PET-OMat-S (machine-learned potential) predicts that tetragonal In2 N1 P1 in P-4m2, no. 115 has a volume per atom of 21 Å³ per atom.
MACE-MPA-0 (machine-learned potential) gives tetragonal Ba1 Ru1 Sb1 in P4/nmm, no. 129 a volume per atom of 29 Å³ per atom.